DFT results

intermetallic TiRhPtZn (I-4m2), (100) slab, d_slab = 6.0 Å
functional: HISS
computed E_gap: 0.00 eV

nickel indium nitride (Ni3InN) (Pm-3m), Zn_In center, 1/8 substitution
functional: HSE06
electronic density of states near the Fermi level (within about 0.4 eV): 0.239 states/eV per atom

lanthanum palladium gold phosphide (La2Pd3AuP4) (P-4m2)
functional: r²SCAN
unit-cell edge length a: 4.381 Å
c lattice constant: 9.608 Å

RuFe2Al3 (P4/mmm)
functional: PBEsol
remark: doubtful: it relaxed to a cell whose proportions differ from the given one's by over 8%
electronic density of states near the Fermi level (within about 0.4 eV): 0.993 states/eV per atom
electron spin polarization in an energy window around EF: -45.02 %
highest spin magnetic moment among all atomic sites: 0.818 μ_B

magnesium ditelluride (Pnnm), (010) slab, d_slab = 7.0 Å
functional: HISS+SOC
conduction band minimum below the vacuum level: 3.76 eV

fergusonite lutetium niobate, Pd_Lu center, 1/4 substitution
functional: sX-LDA
computed largest energy gap near the Fermi level: 2.025 eV
computed energy gap between occupied and unoccupied states: 2.025 eV
cell spin magnetic moment: 1 μ_B
highest spin magnetic moment among all atomic sites: 0.677 μ_B

intermetallic BaNiGa3 (I4mm)
functional: PBEsol
minimum optical phonon frequency ω_min at the Γ point (imaginary modes negative): 84.24 1/cm

strontium gallium silicide (SrGaSi) (P-6m2), In_Ga center, 1/8 substitution
functional: MS-B86bl
remark: doubtful: it includes the strain energy of another functional's geometry
substitution energy E_sub: 0.54 eV

palladium gallium oxide (PdGaO2) (R-3m), (11-20) slab, d_slab = 13.2 Å
functional: PBEsol
computed E_gap: 0.00 eV

TaRuO4 (I41md), (110) surface, 9.6 Å film
functional: LDA
net spin moment: 0.10 μB/atom

gallium titanium oxide (Ga2Ti2O7) (P21/c)
functional: PBEsol
hole effective mass mh* harmonically averaged over directions: 1.552 m_e
Voigt–Reuss–Hill shear modulus: 23.65 GPa
VRH Young's modulus: 64.42 GPa
VRH Poisson's ratio: 0.362
longitudinal wave speed cL in a polycrystal: 5.094 km/s

scandium gallium nitride (Sc4GaN5) (I4/mmm), In_Sc center (site 2 of 2), 1/20 substitution
functional: r²SCAN
unit-cell edge length a: 3.171 Å
c lattice constant: 22.25 Å
avg. dopant–NN distance (6 neighbors): 2.311 Å
change in average atomic volume: 0.484 %

HfVS2Se2 (C2/m)
functional: MVS
net spin moment: 0.17 μB/atom

intermetallic ZrAuAl2 (P4/mmm)
functional: vdW-DF2
electronic density of states near the Fermi level (within about 0.4 eV): 0.442 states/eV per atom

barium strontium uranium oxide (Ba2SrUO6) (R-3), Sr_Ba[0] center, 30 atoms per supercell, pure elements as reference
functional: MACE-MPA-0 (machine-learned potential)
formation energy: 0.04 eV

Na5InS4 (P21/m), neutral S vacancy (site 2 of 3), 40-atom cell, from the pure elements
functional: MS0
remark: doubtful: it includes the strain energy of another functional's geometry
formation energy: 2.84 eV

intermetallic PdAu2Sn4 (C2/m), (010) slab, d_slab = 6.3 Å
functional: r²SCAN
electronic density of states near the Fermi level (within about 0.2 eV): 0.412 states/eV per atom

Sr2PdIn2Sn4 (I4/mmm), (101) surface, 5.7 Å film
functional: r²SCAN
surface energy γ: 0.49 J/m^2

intermetallic Co5Pt4, (110)-cut slab, around 11 Å thick, {100} surface in the parent cubic setting
functional: PBEsol
work function φ: 5.26 eV

rubidium silver bromide (RbAgBr3) (I4/m)
functional: r²SCAN
electronic density of states near the Fermi level (within about 0.4 eV): 0.238 states/eV per atom

intermetallic Pd3Ni4 (R3m)
functional: PET-OMat-S (machine-learned potential)
heat of formation: 0.06 eV/atom

intermetallic ScTaGa (P4/nmm), (100) slab, d_slab = 9.7 Å
functional: BEEF-vdW
remark: doubtful: it includes the strain energy of another functional's geometry
surface energy γ: 1.93 J/m^2

platinum nickel oxide (PtNiO2), (11-20)-cut slab, thickness: approx. 7 Å, indexing: ordered cell
functional: PBEsol
remark: not the ground state
electronic density of states near the Fermi level (within about 0.2 eV): 0.555 states/eV per atom
highest spin magnetic moment among all atomic sites: 0.964 μ_B

Ca2IrGaO6 (C2/m)
functional: r²SCAN+rVV10
electronic density of states near the Fermi level (within about 0.4 eV): 0.321 states/eV per atom
electron spin polarization in an energy window around EF: -81.05 %
highest spin magnetic moment among all atomic sites: 0.929 μ_B

HfSi2C3 (P3m1), Ta_Si center (site 3 of 4), 1/16 substitution
functional: WC
cell spin magnetic moment: 0.999 μ_B
highest spin magnetic moment among all atomic sites: 0.103 μ_B

Hf2TiC2 (C2/m), (010) surface, 9.2 Å film
functional: r²SCAN
work function φ: 3.67 eV

Ga5Al2N5P2 (P1), Ga_Al[0] center (3-fold site), 28 atoms per supercell, pure elements as reference
functional: PBEsol
formation energy: 1.34 eV

CuZn2AlTe4 (I-42m), Sn substituting for Al, 1 in 5
functional: B3LYP
remark: doubtful
computed largest energy gap near the Fermi level: 0.802 eV

InAl3As3Sb (Cm), (010) slab, d_slab = 4.2 Å
functional: LDA
ionization potential: 5.53 eV

intermetallic MoIr2 (I41/amd), (001) slab, d_slab = 11.5 Å
functional: MACE-MPA-0 (machine-learned potential)
surface energy γ: 2.98 J/m^2

intermetallic Ti3Pd4 (R-3), Ti_Pd[0] center (14-fold site), 28-atom supercell, Pd-rich conditions
functional: LDA
remark: doubtful: it includes the strain energy of another functional's geometry
formation energy: 2.00 eV

Hf2NiSi2 (P4/mbm)
functional: PET-OMat-S (machine-learned potential)
minimum optical phonon frequency ω_min at the Γ point (imaginary modes negative): 69.98 1/cm